Calculated properties

[HSE] Y2IrNi (space group Fm-3m) (remark: doubtful: it includes the strain energy of another functional's geometry): ΔEf = -0.69 eV atom⁻¹
[GGA-PBEsol] HfTiMoNi (space group P4mm), neutral Ti vacancy, relative to the pure elements, supercell of 32 atoms: formation enthalpy = 3.34 eV
[r²SCAN] LaYAl2O6 (space group Imm2): lattice constant a = 5.297 Å, b = 7.481 Å, lattice constant c = 5.318 Å
[r²SCAN] Rh2CoSe6 (space group C2/m), (110) surface, 3.6 Å film: work function = 4.94 eV
[PET-OMat-S (machine-learned potential)] ScCo6Ge4Si2 (space group P6/mmm): isotropic shear modulus μ (Hill approximation) = 95.57 GPa, Hill Young's modulus EH = 241.3 GPa, C11 = 285.9 GPa, C12 = 91.20 GPa, C13 = 93.76 GPa, C33 = 413.0 GPa
[HSE] Co2Pd2Ni5, thin (100)-oriented layer, ≈10-Å-thick layer with the outermost Co substituted by Fe, indices in the ordered crystal's lattice basis: mean density of states in a window of roughly ±0.2 eV centred on EF = 0.253 states/eV per atom, spin polarisation near the Fermi level = -16.00 %, maximum site-projected spin moment = 3.474 Bohr magnetons
[MACE-MPA-0 (machine-learned potential)] Ca3TaO6 (space group R-3), neutral Ta vacancy (site 2 of 2), relative to the pure elements, supercell of 40 atoms: formation enthalpy = 11.39 eV
[SCAN] RbAuC2 (space group P4/mmm), (110) surface, 9.5 Å film (remark: doubtful: it includes the strain energy of another functional's geometry): surface energy σ = 0.16 J m-2
[HSE06+D3(BJ)] ThNAt (space group P4/nmm): average electron effective mass = 0.64 m_e
[HSE] TiPt2Al (space group P4/mmm), -1% biaxial strain in the (001) plane: mean density of states in a window of roughly ±0.4 eV centred on EF = 0.423 states/eV per atom
[GGA-PBEsol] Sr3ZnIn (space group Cmcm): lowest optical phonon frequency at Γ (imaginary shown as negative) = 35.78 cm-1
[HSE] SrAu5Zn, thin (100)-oriented layer, ~11 Å thick: work function = 4.42 eV